First-principles data

Task: estimate the DFT (r2SCAN) result for a (001) slab of ErFe2Ge2 in I4/mmm (terminated by a half layer of Er, with Ge beneath).
Answer: γ_surf 1.64 J m-2

Q: What does DD-RSH-CAM give for antisite Si on the S sublattice (Si_{S}) in S2Si in P21/c (4e (0.23, 0.61, 0.51)) (remark: further charges may be stable)?
A: The (+1/0) charge transition level above the VBM is 1.92 eV, the (+1/0) charge transition level below the CBM is 3.03 eV, the (0/-1) charge transition level above the VBM is 3.33 eV, the (0/-1) charge transition level below the CBM is 1.63 eV, the (-1/-2) charge transition level above the VBM is 4.83 eV and the (-1/-2) charge transition level below the CBM is 0.13 eV.